Calculations on the Au_4 cluster on a 1T-SnS2 monolayer (most favorable stacked or standing-up configuration) with r²SCAN+rVV10 yield a r_min(Au-Au) within the cluster of 2.52 Å, a minimum distance to surface S atoms of 2.25 Å, a net atomic charge summed over the cluster, Bader method of -0.05 e, a ms of the cluster (Hirshfeld, net) of 0.0 μ_B and an adhesion energy relative to the free cluster frozen in its supported geometry (positive = bound) of 2.83 eV.

With r²SCAN+rVV10, we obtain for a 3-atom Au cluster on α-cristobalite SiO2(101) with 2.4 OSiMe3 and 2.4 OH per nm² (lowest heaped or upright form) (remark: may include a change of the surface itself; an atom lies within the surface) a r_min(Au-Au) within the cluster of 2.52 Å, a minimum distance to surface H atoms of 2.01 Å, a net atomic charge summed over the cluster, Bader method of -0.07 e, a ms of the cluster (Hirshfeld, net) of 0.7 μ_B and an adhesion energy relative to the free cluster frozen in its supported geometry (positive = bound) of 1.80 eV.

With r²SCAN+rVV10, we obtain for Au_4/(2×1)-O/Mo(110) (θ_O = 0.5 ML, O at 3-fold hollow sites) (lowest-energy 2D structure, lying flat) a r_min(Au-Au) within the cluster of 2.50 Å, a minimum distance to surface O atoms of 2.26 Å, a net atomic charge summed over the cluster, Bader method of -0.51 e, a ms of the cluster (Hirshfeld, net) of 0.0 μ_B and an adhesion energy relative to the free cluster frozen in its supported geometry (positive = bound) of 6.40 eV.

With r²SCAN+rVV10, we obtain for gold cluster (n = 5) on a bare InP(110) substrate (most favorable stacked or standing-up configuration) a r_min(Au-Au) within the cluster of 2.60 Å, a minimum distance to surface P atoms of 2.27 Å, a net atomic charge summed over the cluster, Bader method of -0.91 e, a ms of the cluster (Hirshfeld, net) of 0.2 μ_B and an adhesion energy relative to the free cluster frozen in its supported geometry (positive = bound) of 7.46 eV.